When Ca<sub>5</sub>Lu<sub>2</sub>O<sub>8</sub> (Immm) is calculated with r2SCAN, the net spin moment is 0.00 μ_B/atom.

When La<sub>2</sub>YIr (Pnma) is calculated with r2SCAN, the net spin moment is 0.11 μ_B/atom.

We ran r2SCAN+rVV10 on AuRh<sub>2</sub>S<sub>4</sub> (P-3m1) and found that its net spin moment is 0.00 μ_B/atom.

When BaCaGa2GeO8Zn (Pc) is calculated with r2SCAN, the net spin moment is 0.00 μ_B/atom.

We ran r2SCAN on Mg<sub>3</sub>BiN (P6<sub>3</sub>/mmc) and found that its net spin moment is 0.00 μ_B/atom.

When MgZn2Cl6 (I212121) is calculated with r2SCAN+rVV10, the net spin moment is 0.00 μ_B/atom.

We ran r2SCAN on W5Si3-type Cr<sub>5</sub>Si<sub>3</sub> and found that its net spin moment is 0.00 μ_B/atom.

When La<sub>4</sub>PbSnNF (Pmn2<sub>1</sub>) is calculated with r2SCAN, the net spin moment is 0.00 μ_B/atom.

We ran r2SCAN on Zr2Ge2PS (P4mm) and found that its net spin moment is 0.00 μ_B/atom.

When GeSi<sub>11</sub>C<sub>12</sub> (P31m) is calculated with HSE06+D3, the net spin moment is 0.00 μ_B/atom.

We ran r2SCAN on TlTi6O4N4 (P21/m) and found that its net spin moment is 0.00 μ_B/atom.

We ran r2SCAN on CaAgZnAs2 (P3m1) and found that its net spin moment is 0.00 μ_B/atom.